C22H26Cd2N8O18 (space group P-1, #2) was studied in r2SCAN+rVV10, where its electron density of states mass equals 7.8 m_e, its effective density of conduction states at 300 K equals 5.5e+20 per cm³, its distance to the next conduction band equals 0.30 eV, its hole mass equals 20 m_e, its hole density of states mass equals 11 m_e and its effective density of valence states at 300 K equals 9.2e+20 per cm³.

Within r2SCAN+SOC, K3Y(BO3)2 (space group Pnnm) is found to have a valence spin splitting of 0.00 meV, a valence spin splitting coefficient α of 0.00 eV Å, a conduction spin splitting of 0.00 meV and a conduction spin splitting coefficient α of 0.00 eV Å.

Within GW (G0W0 from r2SCAN), PbSnTe2 (space group R-3m, #166) is found to have a computed least direct gap of 0.68 eV, a quasiparticle weight at valence top of 0.77 and a quasiparticle weight at conduction bottom of 0.78.

Within DFT-r2SCAN, SrRhGa4Ge2 (space group P4/mmm) is found to have a volume of 19.3 Å³/atom.

Within r2SCAN+rVV10, C14H14CuN2O6 (space group P-1, #2) is found to have a hole mass (along a) of 1.4 m_e.

FrPu2Cl6 (space group C2/m, #12) was studied in r2SCAN+rVV10, where its distance to the next valence band of its spin equals 0.37 eV.

K3PuSi2O7 (space group Cmcm, #63) was studied in r2SCAN shifted to the HSE06 gap, where its onset of direct absorption at 1 per μm equals 3.18 eV, its computed onset above band gap equals 0.37 eV, its onset of direct absorption at 10 per μm equals 5.41 eV, its direct absorption at 589 nm equals 0.00 per μm and its efficiency of an ideal solar cell 0.5 μm thick by direct absorption equals 1.7 %.

Within DFT-r2SCAN, Ni3P2 (space group C2/m) is found to have a width of hyperbolic range of 0.00 eV and a mean interband ε2 from 800 to 2500 nm of 33.

Within r2SCAN+rVV10, Tl5At3Br2 (space group C2/m, #12) is found to have an energy above hull of 28 meV/atom, a density of 7.47 g/cm³ and a formation energy with spin-orbit coupling of -0.587 eV/atom.

Within r2SCAN+rVV10, KTl2CaCl5 (space group Cmc21) is found to have an energy above hull of 70 meV/atom, a cohesive energy of 3.53 eV/atom, a density of 3.97 g/cm³ and a formation energy with spin-orbit coupling of -1.893 eV/atom.

Within DFT-r2SCAN, ZrPd12Bi3 (space group P4/mmm, #123) is found to have a mean interband ε2 from 800 to 2500 nm of 37.

Within DFT-r2SCAN, Ca2Cu15Al2 (space group R-3m, #166) is found to have a formation energy of -0.11 eV/atom.